Calculated properties

Within r²SCAN + one-dimensional multiphonon theory with HSE06 coupling, interstitial carbon (C_i) in monoclinic ZrO2 (P21/c) (μ_tot(q = +3) = 1 μB, μ_tot(q = +2) = 0 μB, q = +3 in a metastable atomic configuration) (remark: one charge is never the lowest (negative U); other routes probably dominate; such values missed their lab check badly, and real capture can be far faster) is found to have a direct multiphonon electron capture cross-section at 300 K, charge state +3 of 1.7e-23 cm². Be on C's site next to a vacancy of C in C (Fd-3m) (charge +1, spin 1/2, about Cs symmetry, nucleus: C with 4 C at 1.54 to 1.56 Å, 2.43 Å from the atom with the most spin, mean of 2 alike) was studied in r²SCAN on HSE06 geometries (remark: may not be the lowest state of this charge; in a test radical the isotropic part was over 25% off the all-electron value), where its A_iso(¹³C) equals 15.5 MHz and its ¹³C anisotropic hyperfine parameter b (A∥ = a + 2b) equals 2.84 MHz. Within G0W0@ωB97X-D3(BJ)//ωB97X-D3(BJ), gaseous InCl(PH3) (name: chloro(phosphine)indium) is found to have a binding energy of occupied level 1, counted from the highest, with levels of like energy grouped of 9.0 eV. gaseous Co(NH2)(cod) (name: amido(1,5-cyclooctadiene)cobalt) was studied in B2GP-PLYP-D3(BJ)//ωB97X-D3(BJ) (remark: the singlet is spin-contaminated, so the true gap may differ much; spin-contaminated), where its ΔE_elec(singlet − triplet) equals 0.29 eV. An ordered monolayer of the carboxylic acid C12H22O2 (R-COOH → RCOO* + ½ H2, R = undec-10-enyl) on clean (100) facet of TiN was studied in rev-vdW-DF2 (remark: this kind of calculation missed its lab check), where its coverage Γ of lowest E per molecule (tested at 3.2, 3.74 and 4.48) equals 4.48 molecules/nm². Interstitial sodium (Na_i) in β-Si3N4 (P63/m) (net charge +1 e) was studied in HSE06 (partly with r²SCAN force constants) + T-matrix (remark: not checked against measurements; the defect's scattering is probably a little low; a charged defect's resonance can depend on the cell's size; this method makes the pure crystal's conductivity far too high; rough, as an atom is too loosely held to be harmonic), where its lowest resonant phonon-scattering frequency, sharp or broad, from the scattering phase shifts equals 0.84 THz. Within harmonic transition-state theory on optB88-vdW//rev-vdW-DF2, the reaction SiCl* + H* → HCl* + Si* on Si/Ti-terminated Ti5Si3(0001) (remark: the same calculation in rev-vdW-DF2 missed its lab check on barriers; the program warned about an electronic state; only an estimate, as no saddle converged) is found to have a log10 k_fwd (s⁻¹ per site, unit coverages) at 200 °C of -11.2, a log10 k_fwd (s⁻¹ per site, unit coverages) at 300 °C of -7.0, a log10 k_fwd (s⁻¹ per site, unit coverages) at 400 °C of -4.0 and a log10(k_rev/s⁻¹) at 300 °C, per site at unit coverages of 11.7. Within r²SCAN+rVV10, one N2 molecule in a-Sc2O3 (at rest in the lowest-energy site of one cell, centered 0.87 Å from the nearest atom of the pristine glass, shortest contact N–Sc 2.30 Å) (remark: a learned potential made the glass; bonds of the glass change; for the intact gas, which may also react with the glass) is found to have a sum of the net Bader charges of the molecule's atoms of -0.20 e, a molecular bond length of 1.115 Å, a maximum atomic displacement of the glass of 1.76 Å, an E_strain (glass) of 1.10 eV and a residual E_strain (gas removed) of 0.20 eV. Within transition-state theory on r²SCAN+rVV10, the reaction OH* + N2H4 → NHNH2* + H2O (surface group's replacement) on hydroxylated anatase TiO2(001) surface with a terminal OH density of 4.7 nm⁻² (1.28 nm² supercell) (remark: not checked against measurements; a barrierless path may exist; the products lie above the transition state) is found to have a log10 of the reaction rate per free site in s⁻¹ from the gas at 1 Torr and 200 °C of 4.0, a log10 of the reaction rate per free site in s⁻¹ from the gas at 1 Torr and 300 °C of 3.4, a log10 of the reaction rate per free site in s⁻¹ from the gas at 1 Torr and 400 °C of 2.9, a log10 of the rate coefficient in s⁻¹ for crossing the barrier out of the adsorbed state at 100 °C of 4.0, a log10 of the rate coefficient in s⁻¹ for crossing the barrier out of the adsorbed state at 200 °C of 5.9 and a log10 of the rate coefficient in s⁻¹ for crossing the barrier out of the adsorbed state at 300 °C of 7.1. the reaction SiH3CH3* → CH3* + SiH3* on Si-terminated NbSi2(10-12) precovered with 3.9 N(CH3)2 per nm² (1.53 nm² cell) was studied in harmonic transition-state theory on r²SCAN+rVV10//rev-vdW-DF2 (remark: the same calculation in rev-vdW-DF2 missed its lab check on clean surfaces' barriers; an adsorbed state may be short-lived; the surface itself rearranges; the layer rearranges into a higher form than its reference, and a lower one may exist), where its lg(k_fwd/s⁻¹) at 200 °C equals -10.1, its lg(k_fwd/s⁻¹) at 300 °C equals -6.6 and its lg(k_fwd/s⁻¹) at 400 °C equals -4.2. Within r²SCAN on r²SCAN+rVV10 geometries, a surface Zn atom (bonded to 4 O; 2.6 Å below the adsorbate-free surface's top heavy atom) beside the adsorbed product of the step O-H* + O-ZrCl3* → (O)2ZrCl2* + HCl (earlier: ZrCl4 binds at O-H and loses Cl as HCl) on amorphous InGaZnO4 with 6.9 OH groups/nm² (areal coverage of 0.86 per square nanometer) (remark: one small patch, and a learned potential made the glass; the surface is metastable, as it has a lower form; the product may have lower forms) is found to have a Zn Bader charge (ground state) of 1.31 e and a Q_Bader of Zn (final state, incl. core-hole charge) of 1.90 e. Within LAK on r²SCAN geometries, an O atom (bonded to 2 In and 1 Zn; 2.91 Å from the defect) at an O vacancy (charge 0; the missing O was bonded to 3 In; nearest metals In at 1.4 Å, In at 2.1 Å, In at 2.2 Å, Ga at 3.1 Å and Zn at 3.3 Å) in amorphous In-Ga-Zn oxide (In:Ga:Zn = 2:3:1) (remark: such values missed their lab check; a learned potential made the glass) is found to have a ¹⁷O NMR quadrupolar coupling parameter C_Q of 4.77 MHz. The band of the bend of OH bonded to Si (the 2nd highest in wavenumber of 3 such; one mode per cell) at the reacting site before the step O-H* + SiH3(NiPr2) → O-SiH3* + HNiPr2 on amorphous SiO2 with 4.1 OH/nm² (1.5 nm² surface cell) was studied in PBEsol (remark: not checked against measurements; one small patch, and a learned potential made the glass; rough, from few k-points), where its in-plane infrared intensity I_x + I_y per cell equals 22 km/mol. Within HISS, O interstitial near the HfO2–Ge(001) interface (0.5 Å into the Ge from interface 1, the upper (001) face of Ge against HfO2, bonded to 2 Ge at charge +2, bonded to 1 Ge + 1 Hf at charge -2) (remark: one site in one model; a metastable level in HSE06; the defect moves or rebonds away from this site; its depth differs with its charge; the same calculation in HSE06 missed its lab check) is found to have a -1/-2 trap level above the germanium valence band edge of 0.48 eV. Within harmonic transition-state theory on rev-vdW-DF2, the reaction chd* → cyclo[CH2CHCHCHCHCH]* + H* on Ir(111) precovered with 1.9 (EtCp) per nm² (1.61 nm² cell, chd: 1,3-cyclohexadiene) (remark: this method missed its lab check on clean surfaces' barriers; any barrier to entering the layer is left out; may be too fast, as any rise to the separated fragments isn't counted) is found to have a log10 γ (reaction probability per gas-phase collision with the surface, no blocking by the layer, 300 °C) of 0.0. an adatom of Si on free-standing monolayer InSe was studied in HSE06 (remark: the same atoms are lower as another defect; such values missed their lab check), where its (0/+1) charge transition level above the VBM equals 1.26 eV, its (0/+1) charge transition level below the CBM equals 1.00 eV, its ε(+1/0) vs. vacuum equals -5.17 eV, its (-1/0) charge transition level above the VBM equals 2.06 eV, its (-1/0) charge transition level below the CBM equals 0.21 eV and its ε(0/-1) vs. vacuum equals -4.37 eV. the Sn-O bond-breaking step in wet etching of SnO2 (modeled by the Sn(OH)3-OSn(OH)3 cluster) by liquid water (hydrolytic cleavage in neat water with 3 additional explicit waters) was studied in r²SCAN-D4/SMD//B3LYP-D4 (remark: this method missed its lab check; the metal has fewer neighbors than in many solids, so may react far more easily than its film; the metal may hold too few waters; ωB97M-V's barriers on metals are below measured ones; forms with a further bridge, which can be much lower, were left out), where its overall free-energy barrier ΔG‡ (25 °C, largest climb from the reactants or any earlier minimum) equals 47.0 kJ mol⁻¹ and its base-10 logarithm of the per-bond Eyring rate (s⁻¹) in neat water at 25 °C equals 4.6. Be on Ga's site next to Be on Ga's site in beta-Ga2O3 (C2/m) (charge -1, spin 1/2, on the Ga site with 4 O at a mean 1.84 Å and the Ga site with 4 O at a mean 1.84 Å, about Cs symmetry, nucleus: Be with 4 O at 1.64 to 1.81 Å, part of the defect, 1.81 Å from the atom with the most spin, mean of 2 alike) was studied in r²SCAN on HSE06 geometries, where its ⁹Be Fermi contact parameter equals 3.37 MHz, its ⁹Be anisotropic hyperfine parameter b (A∥ = a + 2b) equals -1.11 MHz, its e²qQ/h (⁹Be) equals 0.74 MHz and its Voronoi atomic spin population ρ equals -0.009 electrons. Within DLPNO-CCSD(T)/CBS//B3LYP-D4 plus ωB97M-V/SMD solvation, the hydrolysis of the Si–N linkage of the SiF2-NH moiety in a ring-shaped silicon nitride model cluster, SiF2NH(SiH2NH), in water with H3O⁺ acting as the acid (3 additional explicit water molecules, 1 M etchant, direct pathway without adduct formation) (remark: this method missed its lab check; no saddle was found, so a constrained structure stands in for it) is found to have a G(TS) − G(separated reactants) at 25 °C for forming Si-O, breaking Si-N and transferring H of 39.0 kJ mol⁻¹. Within HISS, Si on Ga's site with added H near the interface of Si3N4 on the polar faces of GaN (in the GaN, 3.3 Å away from interface 1 with Si3N4, gallium face (0001)) (remark: one site in one model; the passivant doesn't stay bonded at the defect; not checked against measurements) is found to have a binding energy with respect to free atomic hydrogen (positive if favorable) for a Fermi level at the GaN valence band edge of 3.85 eV and an energy cost of removing the bound H as a free atom with E_F at mid-gap of GaN of 1.82 eV. an O monovacancy near the interface of ZnO(11-20) capped with amorphous Al2O3 (d_int = 0.6 Å in ZnO (interface #2), 1NN shell: 1 Al, 3 Zn) was studied in TASK (remark: one site in one model; shallow levels aren't counted), where its thermodynamically stable charge state for E_F at the ZnO valence band maximum equals 2 e and its stable charge state at the CBM of ZnO equals 0.00 e. Within rev-vdW-DF2, Hf(cyclo[C(CH2)CHCHCHCH])(CH3O)(MeCp)(CH3) adsorbed on Si-terminated HfSi(210) (axes b < c < a) (remark: this method missed its lab check; an adsorbate's ring lies on the surface, and has nearly left its metal) is found to have a formation energy (reference phases: Hf(s), CH4(g), H2O(g), H2(g)) of 9.63 eV. The sulfur–barium complex (SO–BaHf) in monoclinic HfO2 (charge +1, spin 1/2, on the O site with 3 Hf at a mean 2.08 Å, about C1 symmetry, nucleus: Hf with 6 O at 2.02 to 2.22 Å and 1 S at 2.48 Å, 2.48 Å from the atom with the most spin) was studied in PBEsol on HSE06 geometries (remark: this charge is never the stable one; the isotropic part lacks core polarization), where its ¹⁷⁷Hf isotropic hyperfine parameter a_iso equals -9.43 MHz and its dipolar ¹⁷⁷Hf hyperfine coupling constant T (A∥ = a_iso + 2T) equals -0.69 MHz. Within rev-vdW-DF2//r²SCAN+rVV10, the reaction O-H* + Ta(NtBu)(NEt2)3 → O-Ta(NtBu)(NEt2)2* + HNEt2 (first ligand exchange) on hydroxylated α-Al2O3(0001), with 15.3 bridging OH per nm² (1.37 nm² cell) (remark: not checked against measurements) is found to have an adsorption energy prior to reaction, negative for binding of -1.09 eV, an E(separated products) − E(separated reactants) of -0.66 eV, a reaction energy at the most stable site found, from separated reactants to separated products of -1.60 eV and an E(adsorbed products) − E(separated reactants), before desorption of -0.10 eV. Within r²SCAN with semicore states, an O atom (bonded to 1 In and 3 Zn at 1.92 to 2.13 Å) in amorphous In-Zn oxide (In:Zn = 1:2) (defect-free, quenched sample 7) (remark: such values missed their lab check; a learned potential made the glass) is found to have a ¹⁷O NMR quadrupolar coupling parameter C_Q of -1.15 MHz. A surface Cu atom (bonded to 9 Cu, and to C and Co of the adsorbate; 0.1 Å above the adsorbate-free surface's top heavy atom; one of 6 alike) beside reacted Co2(CO)8 (split into 2 × C4CoO4 (on Cu)) on Cu(111) (clean surface) (areal coverage of 1.14 per square nanometer) was studied in r²SCAN+rVV10 (remark: other products may be lower), where its minimum Cu–Cu bond length equals 2.50 Å, its upper end of the Cu–Cu bond-length range equals 2.58 Å, its copper–carbon bond distance to the adsorbate equals 2.11 Å and its copper–cobalt bond distance to the adsorbate equals 2.55 Å. HfO2 in the tetragonal P42/nmc structure with Mg replacing 6.25% of the cations, charge-balanced by vacancies on 3.12% of the O sites (epitaxial constraint: polar phase (111), biaxial strain -2%, orientation of lowest energy for this phase, 1 SQS, Hf30Mg2O62) was studied in HSE06 on r²SCAN+rVV10 geometries (remark: not checked against measurements; the tetragonal cell is distorted, and is tetragonal only on average), where its highest occupied state relative to that of the polar Pca2_1 film (anion alignment) equals -0.16 eV and its conduction-band-minimum shift from the polar Pca21 film's value, anion-aligned equals 0.44 eV. Within r²SCAN, carbon-site zinc (ZnC) in Ta2C (P-3m1) (remark: not checked against measurements) is found to have a dissolution energy of Zn with bulk Zn and diamond as reference states of 6.21 eV. gaseous SeMe(NEt2) (name: (diethylamido)(methyl)selenium) was studied in G0W0@ωB97X-D3(BJ)//ωB97X-D3(BJ) (remark: not checked against measurements), where its binding energy of occupied level 15, counted from the highest, with levels of like energy grouped equals 20.2 eV, its binding energy of occupied level 16, counted from the highest, with levels of like energy grouped equals 20.9 eV, its binding energy of occupied level 17, counted from the highest, with levels of like energy grouped equals 22.9 eV, its binding energy of occupied level 18, counted from the highest, with levels of like energy grouped equals 23.8 eV, its binding energy of occupied level 19, counted from the highest, with levels of like energy grouped equals 24.4 eV and its binding energy of occupied level 20, counted from the highest, with levels of like energy grouped equals 28.0 eV. Within r²SCAN with HSE06 band edges, interstitial palladium (Pd_i) in rutile GeO2 (remark: a lower state may be missing; less sure for a partly filled d or f shell; the host's gap may be too narrow) is found to have a (+1/+2) charge transition level above the VBM of 2.54 eV, a (+1/+2) charge transition level below the CBM of 1.21 eV, a (0/+1) charge transition level above the VBM of 2.98 eV and a (0/+1) charge transition level below the CBM of 0.77 eV. Within r²SCAN+rVV10, Zn0.67Mg0.33O in the zinc blende structure with lithium occupying 8.33% of the cation sites and compensating vacancies at 4.17% of the oxygen sites (fully relaxed, single Zn28Mg16Li4O46 SQS) (remark: not checked against measurements) is found to have an E − E_wz of 36.1 meV per formula unit. Within ωB97M-V/SMD//B3LYP-D4, Si-N bond breaking by H2O (H2SO4-assisted, aqueous, Si3N4 cluster model SiF3-NHSiH3) (3 more waters included explicitly, 1 mol dm⁻³ etchant with its components already associated, proceeds associatively) (remark: this method missed its lab check; no saddle was found, so a constrained structure stands in for it; in ωB97M-V/SMD it lies below a neighboring minimum, so is no barrier from that side) is found to have a free energy of TS1 (Si–O formation with H transfer) relative to the isolated reactants at 25 °C of 30.5 kJ mol⁻¹.